Calculated properties

[PBEsol] Ag_2 cluster on low-cristobalite SiO2(101) with 4.9 single silanol groups per square nanometre, unreacted with the surface (remark: the same calculation in r2SCAN+rVV10 missed its lab check; the flat form isn't level): energy of the heaped or upright form less the flat-lying form = 0.00 eV